At the r2SCAN+U level, Mn$_2$TeO$_6$ (space group P4$_2$/mnm) shows a nearest-neighbour Te–O distance of 1.92 Å and a nearest-neighbour Mn–O distance of 1.95 Å.